Calculated properties

Compound & Method & Minimum atom–atom distance between film and substrate [Å] & Interface dipole [eV] \\
\hline
monoclinic Al$_2$O$_3$(100) covered by hexagonal SrAg$_5$(10-10) & r²SCAN+rVV10 & 2.67 & 0.169 \\
orthorhombic ZrO$_2$(110) covered by cubic NiAl(110) & r²SCAN+rVV10 & 1.81 & 1.70 \\
hexagonal CaIn$_2$P$_2$(0001) covered by cubic Ti$_3$AlN(100), lattice match 2 & r²SCAN+rVV10 & 2.69 & -0.488 \\
P-3m1 PdTe2(0001) on F-43m BeTe(110) & r²SCAN+rVV10 & 2.70 & 0.104 \\
hexagonal MoSe$_2$(0001) covered by cubic Cu(111) & r²SCAN+rVV10 & 2.51 & 0.468 \\
tetragonal AgAlTe$_2$(110) covered by orthorhombic TiSi(110) & r²SCAN+rVV10 & 2.50 & -0.510 \\
tetragonal SnO(001) covered by cubic Au(100), lattice match 2 & r²SCAN+rVV10 & 2.57 & 1.29 \\
monoclinic V$_2$Se$_9$(110) covered by hexagonal WC(10-10) & r²SCAN+rVV10 & 1.92 & 0.301 \\
hexagonal NaO(10-10) covered by cubic Al(100) & r²SCAN+rVV10 & 1.72 & 2.63 \\
P63/mmc Mg(0001) on P-3m1 SrZn2P2(0001) & r²SCAN+rVV10 & 2.68 & -0.537 \\
cubic ZnAl$_2$O$_4$(100) covered by tetragonal PbTiO$_3$(100) & r²SCAN+rVV10 & 1.84 & -1.63 \\
orthorhombic AlTaO$_4$(010) covered by cubic Mo(110) & r²SCAN+rVV10 & 2.34 & 1.47 \\